formula & space group & system & expt. & method & remark & maximum zone-center phonon frequency (no LO-TO splitting) [cm^-1] \\
\hline
Sn$_{2}$TiSSe$_{5}$ & P3m1 & - & - & LDA & without LO-TO splitting & 323 \\
GeSe & - & ultrathin sheet & - & RPBE & doubtful: it relaxed to a cell whose proportions differ from the given one's by over 8%; without LO-TO splitting & 233 \\
SnGeO$_{4}$ & Cmmm & +3.6% shear, axes [001] and [010] & - & PBEsol & without LO-TO splitting & 774 \\
Be3In & P-6m2 & on the lattice of Be3Al & - & PBEsol & without LO-TO splitting & 691 \\
InTe & P6$_{3}$/mmc & - & - & PBE+D3(BJ) & without LO-TO splitting & 202 \\
AlIn$_{3}$Sc$_{3}$N$_{7}$ & Cm & - & - & MACE-MPA-0 (machine-learned potential) & without LO-TO splitting & 569 \\
AgNi & P$\bar{6}$m2 & - & - & EAM (force field) & without LO-TO splitting & 226 \\
ZrTiSiGe & Pm & - & - & PET-MAD-S 1.6 (machine-learned potential) & without LO-TO splitting & 369 \\
Al$_{2}$SeS & P$\bar{6}$m2 & - & - & PBE+D3(BJ) & without LO-TO splitting & 483 \\
MgSc2GeO6 & P21/c & - & - & PBEsol & without LO-TO splitting & 691 \\
Na2HCl & P4/mbm & - & - & PET-OMAD-S (machine-learned potential) & without LO-TO splitting & 790 \\
ZrN & P63/mmc & -1.6% biaxial strain in the (0001) plane & - & PBEsol & without LO-TO splitting & 645 \\
SrPbSn2O6 & P4/mmm & - & - & MACE-MPA-0 (machine-learned potential) & without LO-TO splitting & 705 \\
diamond-cubic Ge & Fd-3m & - & highest zone-centre phonon = 300.6 cm⁻¹ (diamond, Raman) & AM05 & without LO-TO splitting & 286 \\
BaCs$_{2}$Si$_{4}$ & Ima2 & - & - & PBE & without LO-TO splitting & 476 \\
B2NAs & P-4m2 & -0.5% biaxial strain in the (110) plane & - & r2SCAN & doubtful: the differences between the cells may be largely numerical noise or rounding; without LO-TO splitting & 863 \\